Calculated properties

## amorphous Si₄O₅N₂ network, one CO molecule, most favorable site in one cell, center to nearest glass atom 3.04 Å before insertion, shortest contact after insertion 2.93 Å for C–O
rev-vdW-DF2 on r2SCAN+rVV10 geometries results
remark: not checked against measurements; a learned potential made the glass; for the intact gas, which may also react with the glass; a lower site may be missing
solution energy (from the free gas, negative if bound): -0.25 eV

## Ag atom dissolved interstitially in amorphous Ru₇₀Ta₃₀, geometry-optimized from the largest cavities, site average
r2SCAN results
remark: not checked against measurements; a learned potential made the glass
solution energy (against bulk Ag): 1.53 eV
solution energy at the easiest hop's saddle (against bulk Ag): 3.31 eV

## hydrogenated amorphous carbon (a-C:H) with 36% H (modelled as C96H54), one CO molecule, at one cell's lowest site, centred 2.08 Å from the nearest atom of the undisturbed glass, closest contact C to H 2.25 Å
rev-vdW-DF2 on r2SCAN+rVV10 geometries results
remark: not checked against measurements; the glass is a bond-switching model; for the intact gas, which may also react with the glass
solution energy (from the free gas, negative if bound): 0.17 eV

## Bi atom dissolved interstitially in amorphous SiO₂, q = +2, midgap Fermi level, mean over the most stable site in each supercell
DD-PBE0 on r2SCAN geometries results
remark: not checked against measurements; a learned potential made the glass
solution energy (against a free Bi atom): 1.17 eV

## tetragonal dititanium nitride in P4₂/mnm, Sn_Ti center
r2SCAN results
remark: not checked against measurements
solution energy (against bulk Sn and bulk Ti): 4.04 eV

## Al atom dissolved interstitially in amorphous La₂O₃, q = +3, midgap Fermi level, mean over the most stable site in each supercell
r2SCAN results
remark: not checked against measurements; a learned potential made the glass; the glass settled further in some cells
solution energy (against bulk Al): -5.31 eV
solution energy (against a free Al atom): -8.89 eV

## ZrN in Fm-3m, Ag on Zr's site, rich limits set by the pure elements or spontaneous vacancies, ignoring other compounds
PBEsol on r2SCAN geometries results
remark: not checked against measurements
solution energy (Zr-rich, Ag from bulk Ag): 4.86 eV
solution energy (N-rich, Ag from bulk Ag): 1.88 eV

## Cu atom dissolved interstitially in amorphous SiO₂, q = +2, midgap Fermi level, mean over the most stable site in each supercell
DD-PBE0 on r2SCAN geometries results
remark: not checked against measurements; a learned potential made the glass
solution energy (against a free Cu atom): -0.07 eV